Calculated properties

With rVV10, we obtain for ordered Hf0.5Zr0.5O2 (No. 7) (8 GPa) (remark: doubtful) an electron effective mass of 1.59 m_e.
Calculations on ordered InTe0.5S0.5 (No. 69) with r2SCAN meta-GGA (remark: doubtful: the gap is so narrow that the bands may be inverted) yield an electron effective mass of 0.55 m_e.
Calculations on ordered Hg0.5Mg0.5Se (No. 156) with DFT (PBE) yield an electron effective mass of 0.05 m_e.
Calculations on delafossite CuRhO2 (No. 166) (uniaxial strain ∥ [1-100]: +1.6%, transverse dimensions constant) with optB88-vdW (remark: doubtful) yield an electron effective mass of 0.56 m_e.